Simulation summary

1. monoclinic Y6Te3SeS2 (C2/m, No. 12): r2SCAN+rVV10 elastic constant (C11) 128 GPa, elastic constant (C12) 49.0 GPa, elastic constant (C13) 57.1 GPa, elastic constant (C22) 128 GPa, elastic constant (C23) 57.5 GPa, elastic constant (C33) 126 GPa
2. Al8Ge (I4/mmm): DFT-r2SCAN unscreened plasma energy of free electrons 10.46 eV, least unscreened plasma energy over polarisations 10.39 eV, lowest plasmon 16.38 eV, plasmonic quality −ε1/ε2 at 633 nm 1.7, sunlight absorbed by an opaque piece 10 %, daylight through a 10 nm film 6 %
3. orthorhombic Ba5Ga4Te4S7 (Imm2, No. 44): r2SCAN+rVV10 distance to the next valence band 0.27 eV
4. TmNi2SbO6 (R3): r2SCAN+U sizes of spin moments without 4f moments (with spin-orbit coupling, Ni) 1.69 μB
5. rhombohedral ordered Ba0.75Ca0.25Mg2 (R3m, No. 160): DFT-r2SCAN electrons per atom (filled shells, Ba 5p) 6.0, band centre from the Fermi level (filled shells, Ba 5p) -14.06 eV
6. triclinic C24H16Cl2Cu2N2O2 (P-1, No. 2): r2SCAN+rVV10 formation energy -0.1 eV per atom
7. monoclinic Cu3Ag (P21/m, No. 11): DFT-r2SCAN mean Bader charge (Cu) 0.02 e, mean Bader charge (Ag) -0.07 e
8. monoclinic Li2PuSbSe4 (P2/m, No. 10): DFT-r2SCAN distance to the next valence band of its spin 0.16 eV
9. FeNiCu (Imm2): DFT-r2SCAN electrons per atom (filled shells, Fe 3d) 6.7, band centre from the Fermi level (filled shells, Fe 3d) -3.24 eV, electrons per atom (filled shells, Ni 3d) 8.9, band centre from the Fermi level (filled shells, Ni 3d) -2.14 eV, electrons per atom (filled shells, Cu 3d) 9.7, band centre from the Fermi level (filled shells, Cu 3d) -3.36 eV
10. Co3Mn3S8 (R-3m): DFT-r2SCAN field gradient Vzz (Co) -1.51 ×10²¹ V/m², field gradient's asymmetry (Co) 0.84, quadrupole coupling size (Co) 15.3 MHz, highest NQR line (Co) 3.04 MHz
11. tetragonal La2Pd4Sn3Sb (P-4m2, No. 115): DFT-r2SCAN absorption of a small sphere in water (400 to 700 nm) 22 μm²/μm³, absorption of a small sphere in water (700 to 1350 nm) 7.4 μm²/μm³
12. orthorhombic ordered W1.5Mo1.5B2 (Amm2, No. 38): DFT-r2SCAN formation energy -0.3 eV per atom
13. monoclinic CuVO(SeO3)2 (P21/c, No. 14): DFT-HSE06 computed band gap 2.9 eV
14. tetragonal USnTe (P4/nmm, No. 129): r2SCAN+rVV10 interband ε2 (0.5 eV) 48, interband ε2 (0.75 eV) 56, interband ε2 (1 eV) 23, interband ε2 (1.25 eV) 18, interband ε2 (1.5 eV) 14, interband ε2 (2 eV) 9.4
15. tetragonal PrRu2Si2 (I4/mmm, No. 139): DFT-r2SCAN (remark: metallic, and in good metals electrons carry most of the heat) electronic thermal conductivity by Wiedemann Franz at 300 K 51 W/(m K), bulk over shear modulus 1.58, longitudinal sound speed 5.76 km/s, transverse sound speed 3.38 km/s, mean sound speed 3.74 km/s, Debye temperature 429 K, minimum lattice thermal conductivity 1.0 W/(m K)
16. monoclinic FeNi3Al (C2/m, No. 12): DFT-r2SCAN net magnetic moment 0.8 μB per atom
17. monoclinic TaNi2Pt6 (C2/m, No. 12): DFT-r2SCAN computed band gap with spin-orbit coupling 0.00 eV
18. trigonal Ge2PoO6 (P-31m, No. 162): DFT-r2SCAN volume 11 Å³ per atom
19. C12H2AgBr2N4 (P-1): r2SCAN+rVV10 electron mass (at 7° from the normal to the ab plane) 1.1 m_e, electron mass (at 16° from the normal to the ac plane) 3.1 m_e, electron mass (at 17° from a) 3.7 m_e
20. Tb2Co7B3 (P6/mmm): DFT-r2SCAN nearest neighbours (Co–B) 2.05 Å, nearest neighbours (Co–Co) 2.42 Å, nearest neighbours (Tb–Co) 2.87 Å
21. tetragonal Ti2FeRu (P4/mmm, No. 123): DFT-r2SCAN formation energy -0.5 eV per atom
22. orthorhombic Fr(O2)4 (Immm, No. 71): r2SCAN shifted to the HSE06 gap refractive index at long wavelengths 1.99, electronic permittivity 3.96, refractive index at 589 nm 2.93, birefringence at long wavelengths 0.676, birefringence at 589 nm 2.197, onset of direct absorption at 1 per μm 1.97 eV
23. Rb2NaPuOF5 (I4mm): r2SCAN+U quadrupole coupling size (Na) 0.204 MHz, highest NQR line (Na) 0.103 MHz, field gradient Vzz (O) -1.61 ×10²¹ V/m², field gradient's asymmetry (O) 0.82, quadrupole coupling size (O) 0.995 MHz, highest NQR line (O) 0.271 MHz
24. Mg7Zr2 (P-31m): DFT-r2SCAN interband ε2 (3 eV) 9.8, interband ε2 (5 eV) 3.1
25. monoclinic CaNi2(PO4)2 (C2/c, No. 15): r2SCAN+U shear modulus 33.1 GPa, Young's modulus 87.5 GPa, Poisson ratio 0.32, density 3.77 g/cm³, hydrostatic bulk modulus 75.7 GPa, universal anisotropy index 1.4
26. 2H-vanadium(IV) telluride: r2SCAN+rVV10 plasma frequency 1.68 eV, rms Fermi velocity 2.76 ×10⁵ m/s, resistivity times mean free path 54.7 ×10⁻¹⁶ Ω m², lowest plasma frequency 1.50 eV, highest plasma frequency 1.98 eV, resistivity times mean free path along best axis 52.6 ×10⁻¹⁶ Ω m²
27. RhPdPtSn (Pmmm): DFT-r2SCAN mean Bader basin volume (Rh) 15.6 Å³, mean Bader basin volume (Pd) 15.2 Å³, mean Bader basin volume (Pt) 18.0 Å³, mean Bader basin volume (Sn) 14.3 Å³
28. tetragonal MgPtIn4 (I4/mcm, No. 140): DFT-r2SCAN formation energy -0.4 eV per atom
29. trigonal Tl2AgGdI6 (P-3, No. 147): r2SCAN+rVV10 nearest neighbours (Ag–I) 3.03 Å, nearest neighbours (Gd–I) 3.06 Å, nearest neighbours (Tl–I) 3.49 Å
30. tetragonal Ru3Ir5 (I-4m2, No. 119): DFT-r2SCAN absorption of a small sphere in water (400 to 700 nm) 6.4 μm²/μm³, absorption of a small sphere in water (700 to 1350 nm) 2.0 μm²/μm³
31. NiCr3(PO4)4 (Pm): r2SCAN+U nearest neighbours (P–O) 1.49 Å, nearest neighbours (Cr–O) 1.90 Å, nearest neighbours (Ni–O) 1.93 Å
32. tetragonal HfZr6Al (P4/mmm, No. 123): DFT-r2SCAN resistivity times mean free path along worst axis 19.7 ×10⁻¹⁶ Ω m²